Calculations on Fe on Ga's site next to interstitial N in wurtzite GaN (P63mc) (charge +1, spin 5/2, about C1 symmetry, nucleus: Ga with 4 N at 1.94 to 1.95 Å, 3.16 Å from the atom with the most spin) with r2SCAN on HSE06 geometries (remark: a state with opposed spins is lower; not HSE06's ground state; the isotropic part lacks core polarization; in a test radical the isotropic part was over 25% off the all-electron value) yield a ⁶⁹Ga isotropic hyperfine coupling of 6.99 MHz and an anisotropic part (A∥ − a_iso)/2 of the ⁶⁹Ga hyperfine interaction of 0.95 MHz.